reaction Ir(Me-amd)(CO)2* → Ir(Me-amd)(CO)* + CO* on Ir(111) precovered with 6.2 CH3 per nm², 1.61 nm² cell, Me-amd: N,N'-dimethylacetamidinate by harmonic transition-state theory on RPBE//rev-vdW-DF2 (remark: may be too fast, as any rise to the separated fragments isn't counted) -> log10 of the reaction probability per collision from the gas (300 °C, if the layer doesn't block it) -20.5
CH3CH(CH3)OH* → CH3CH(CH2)OH* + H* on Mo(110) precovered with 10.7 F/nm², cell cross-section 1.12 nm^2 by harmonic transition-state theory on rev-vdW-DF2 (remark: this method missed its lab check on clean surfaces' barriers; the layer has a lower arrangement that the search missed; the layer rearranges into a higher form than its reference, and a lower one may exist; any barrier to entering the layer is left out; may be too fast, as any rise to the separated fragments isn't counted) -> log10 of the reaction probability per collision from the gas (300 °C, if the layer doesn't block it) -2.6
the reaction TaBr5* → TaBr4* + Br* on Si-terminated TaSi2(10-12) precovered with 6.5 I per nm², 1.53 nm² cell by harmonic transition-state theory on optB88-vdW//rev-vdW-DF2 (remark: the same calculation in rev-vdW-DF2 missed its lab check on clean surfaces' barriers; the surface itself rearranges; the layer rearranges into a higher form than its reference, and a lower one may exist; the search may have missed a lower arrangement of the layer; only an estimate, as no saddle converged; may be too fast, as any rise to the separated fragments isn't counted) -> log10 of the reaction probability per collision from the gas (300 °C, if the layer doesn't block it) -12.4
CoH(PF3)4* → CoH(PF3)3* + PF3* on Co-precovered, Si-terminated CoSi2(111) (6.1 Co/nm²), cell cross-section 1.49 nm^2 by harmonic transition-state theory on RPBE//rev-vdW-DF2 (remark: the program warned about an electronic state; no saddle, as the path falls straight to the products; may be too fast, as any rise to the separated fragments isn't counted; further bonds break past the saddle) -> log10 of the reaction probability per collision from the gas (300 °C) -17.5
RhCl(CO)2* → RhCl(CO)* + CO* on Rh(111) precovered with 15.9 Zn atoms/nm², cell cross-section 1.01 nm^2 by harmonic transition-state theory on rev-vdW-DF2 (remark: this method missed its lab check on clean surfaces' barriers; may be too fast, as any rise to the separated fragments isn't counted) -> log10 of the reaction probability per collision from the gas (300 °C) 0.0
reaction Ni(dmap)2* → Ni(CH3N(CH3)CH2C(CH3)O)(dmap)* + H* on Al/Ni-terminated NiAl(110) precovered with 11.0 H per nm², 1.64 nm² cell, dmap: 1-dimethylamino-2-propoxide by harmonic transition-state theory on optB88-vdW//rev-vdW-DF2 (remark: the same calculation in rev-vdW-DF2 missed its lab check on clean surfaces' barriers; the saddle has no imaginary mode on a rigid slab; any barrier to entering the layer is left out; may be too fast, as any rise to the separated fragments isn't counted) -> log10 of the reaction probability per collision from the gas (300 °C, if the layer doesn't block it) -0.2
N2H4(ads) → NH2NH(ads) + H(ads) on Ru(10-15) with 1.2 nm⁻² of preadsorbed 2,3-dimethylbutadiene, 1.69 nm² cell, dmbd: 2,3-dimethylbutadiene by harmonic transition-state theory on optB88-vdW//rev-vdW-DF2 (remark: the same calculation in rev-vdW-DF2 missed its lab check on clean surfaces' barriers; any barrier to entering the layer is left out) -> log10 of the reaction probability per collision from the gas (300 °C, if the layer doesn't block it) 0.0
the reaction CO2* → CO* + O* on Si-terminated Mo3Si(110) precovered with 17.0 O per nm², 1.35 nm² cell by harmonic transition-state theory on r2SCAN+rVV10//rev-vdW-DF2 (remark: the same calculation in rev-vdW-DF2 missed its lab check on clean surfaces' barriers; the layer has a lower arrangement that the search missed; the surface itself rearranges; counts from the reactant's rearranged layer; the top may be too high, as its layer is in a higher form than the reactant's; the search may have missed a lower arrangement of the layer; may include a further rebuilding of the surface) -> log10 of the reaction probability per collision from the gas (300 °C, if the layer doesn't block it) -13.8
the reaction CoH(PF3)4* → CoH(PF3)3* + PF3* on Co/Si-terminated CoSi(100) precovered with 6.4 Cl per nm², 1.56 nm² cell by harmonic transition-state theory on RPBE//rev-vdW-DF2 (remark: may be too fast, as any rise to the separated fragments isn't counted) -> log10 of the reaction probability per collision from the gas (300 °C, if the layer doesn't block it) -24.3
reaction NiCp(NO)* → Ni(Cp)* + NO* on Si-terminated NiSi2(111) precovered with 2.6 N(CH3)2 per nm², cell cross-section 1.15 nm^2 by harmonic transition-state theory on RPBE//rev-vdW-DF2 (remark: may be too fast, as any rise to the separated fragments isn't counted) -> log10 of the reaction probability per collision from the gas (300 °C, if the layer doesn't block it) -14.5
reaction RhCl3* → RhCl2* + Cl* on Si-terminated MnP-type RhSi(011) (axes b < a < c) precovered with 7.6 Cl per nm², cell cross-section 1.58 nm^2 by harmonic transition-state theory on r2SCAN+rVV10//rev-vdW-DF2 (remark: the same calculation in rev-vdW-DF2 missed its lab check on clean surfaces' barriers; the layer rearranges into a higher form than its reference, and a lower one may exist; any barrier to entering the layer is left out; may be too fast, as any rise to the separated fragments isn't counted) -> log10 of the reaction probability per collision from the gas (300 °C, if the layer doesn't block it) 0.0
surface AlH(CH3)2 splitting into AlH(CH3) and CH3, all adsorbed, on Al/Sc-terminated Al3Sc(111) precovered with 8.6 Cl per nm², cell cross-section 1.16 nm^2 by harmonic transition-state theory on r2SCAN+rVV10//rev-vdW-DF2 (remark: the same calculation in rev-vdW-DF2 missed its lab check on clean surfaces' barriers; any barrier to entering the layer is left out) -> log10 of the reaction probability per collision from the gas (300 °C, if the layer doesn't block it) -4.4
the reaction Si2H6* → 2 SiH3* on Si-terminated C54-TiSi2(111) precovered with 3.9 (Cp) per nm², 1.82 nm² cell by harmonic transition-state theory on RPBE//rev-vdW-DF2 (remark: the layer has a lower arrangement that the search missed) -> log10 of the reaction probability per collision from the gas (300 °C, if the layer doesn't block it) -23.0
reaction AlI3* → AlI2* + I* on Al-terminated γ-TiAl(110) precovered with 8.8 Cl per nm², cell cross-section 1.37 nm^2 by harmonic transition-state theory on RPBE//rev-vdW-DF2 (remark: the layer has a lower arrangement that the search missed; the surface itself rearranges; the layer rearranges into a higher form than its reference, and a lower one may exist; the search may have missed a lower arrangement of the layer; may include a further rebuilding of the surface; the layer is metastable; any barrier to entering the layer is left out; may be too fast, as any rise to the separated fragments isn't counted) -> log10 of the reaction probability per collision from the gas (300 °C, if the layer doesn't block it) -8.6
reaction Pt(CH3)3(Cp)* → Pt(CH3)3* + (Cp)* on Si-terminated PtSi(011) (axes b < a < c) precovered with 2.5 H per nm², cell cross-section 1.58 nm^2 by harmonic transition-state theory on RPBE//rev-vdW-DF2 (remark: the path may rise further; any barrier to entering the layer is left out; only an estimate, as no saddle converged; may be too fast, as any rise to the separated fragments isn't counted) -> log10 of the reaction probability per collision from the gas (300 °C, if the layer doesn't block it) -10.4
adsorbed SiH3N(CH3)2 → adsorbed SiH2N(CH3)2 + adsorbed H on Ni/Si-terminated NiSi(111) bearing 1.9 Me-amd ligands per nm², 1.54 nm² cell, Me-amd: N,N'-dimethylacetamidinate by harmonic transition-state theory on r2SCAN+rVV10//rev-vdW-DF2 (remark: the same calculation in rev-vdW-DF2 missed its lab check on clean surfaces' barriers; the layer rearranges into a higher form than its reference, and a lower one may exist; the search may have missed a lower arrangement of the layer; may be too fast, as any rise to the separated fragments isn't counted) -> log10 of the reaction probability per collision from the gas (300 °C, if the layer doesn't block it) 0.0
WOCl4(ads) → WOCl3(ads) + Cl(ads) on WSi2(112) (tetragonal, Si termination, I precoverage 5.6 nm⁻²), cell cross-section 1.24 nm^2 by harmonic transition-state theory on rev-vdW-DF2 (remark: this method missed its lab check on clean surfaces' barriers; the layer has a lower arrangement that the search missed; the barrier may be too high, as the path starts above the reactants' lowest state; the saddle has no imaginary mode on a rigid slab; the surface itself rearranges; the layer rearranges into a higher form than its reference, and a lower one may exist; may include a further rebuilding of the surface; any barrier to entering the layer is left out; may be too fast, as any rise to the separated fragments isn't counted) -> log10 of the reaction probability per collision from the gas (300 °C, if the layer doesn't block it) -6.6
the reaction AlI3* → AlI2* + I* on Al-terminated Al3Ta(110) precovered with 17.9 Ta per nm², 1.4 nm² cell by harmonic transition-state theory on optB88-vdW//rev-vdW-DF2 (remark: the same calculation in rev-vdW-DF2 missed its lab check on clean surfaces' barriers; may be too fast, as any rise to the separated fragments isn't counted; further bonds break past the saddle) -> log10 of the reaction probability per collision from the gas (300 °C) 0.0
Al(CH3)2Cl* → Al(CH3)2* + Cl* over Al-terminated RuAl(100) in the presence of 1.9 PF3 per nm², cell cross-section 1.07 nm^2 by harmonic transition-state theory on RPBE//rev-vdW-DF2 (remark: may be too fast, as any rise to the separated fragments isn't counted) -> log10 of the reaction probability per collision from the gas (300 °C, if the layer doesn't block it) -2.4